Computed values

SnNa2MgS4 (space group I-4, no. 82)
functional: PET-OMat-S (machine-learned potential)
V/N: 26.7 A^3/atom

Al2Rh3Mo (space group P4/mmm, no. 123)
functional: HSE12s
V/N: 13.3 A^3/atom

PdFe7 (space group Im-3m, no. 229)
functional: GGA-PBEsol
V/N: 11.8 A^3/atom

B5N3As2 (space group Imm2, no. 44), in the B5N3P2 lattice
functional: rSCAN
remark: doubtful
RI at 589 nm: 2.651

ordered GeS0.5Te0.5 (space group Cm, no. 8), +1% biaxial strain parallel to (001), zero out-of-plane strain
functional: HSE
calculated band gap: 0.95 eV

MgCa2AsSb (space group Cmc2_1, no. 36), at 2 GPa
functional: r²SCAN
lattice parameter a: 4.373 Å
lattice parameter b: 16.28 Å
unit-cell edge length c: 7.520 Å
density: 3.737 g/cm³
avg. NN distance rNN: 2.787 Å
shortest Sb–neighbor distance in the first coordination shell: 2.857 Å

Ti3NbSb2P2 (space group P3m1, no. 156), uniaxial strain ∥ [0001]: +1.5%
functional: r²SCAN
V/N: 18.3 A^3/atom

V2Ta4C3 (space group P3m1, no. 156)
functional: GGA-PBEsol
elastic stiffness constant C33: 489.5 GPa
elastic stiffness constant C44: 112.2 GPa
isotropic Poisson ratio (VRH): 0.272
polycrystalline longitudinal sound velocity: 5.913 km s⁻¹
aggregate shear-wave velocity VS: 3.309 km s⁻¹
Debye temperature from elastic constants: 470.4 K